Calculated properties

Formula  Symmetry  Functional  Result
TiPd5Sb  P4/mmm  r2SCAN meta-GGA  lattice constant a 3.958 Å; lattice constant c 7.471 Å
NbRu6Al5  Immm  r2SCAN meta-GGA  lattice constant a 4.271 Å; lattice constant b 6.031 Å; lattice constant c 12.77 Å; density 8.425 g/cm³; mean distance to the nearest neighbour 2.592 Å; shortest distance between two atoms 2.585 Å